Calculated properties

amorphous InGaZnO4, O atom (bonded to 2 Ga and 2 Zn; 3.40 Å from the defect) at interstitial H (charge -1; as a hydroxyl; nearest metals Zn at 2.4 Å, Ga at 2.6 Å, In at 2.6 Å, In at 2.9 Å and Zn at 3.2 Å) by DFT-r2SCAN (remark: not checked against measurements; a learned potential made the glass; it may ionize in a larger cell; metals trap two of the electrons, and in HSE06 such forms are almost never as stable as charge +1; includes a lasting rearrangement of the glass; without the cell's charged background, about 0.2 eV higher per unit of positive charge; with the core hole its sign may differ) -> initial-state O 1s core-level shift (CLS) from the mean O binding energy in the defect-free film 0.67 eV, initial-state oxygen 1s core-electron binding energy minus that of the same atom without the defect 0.06 eV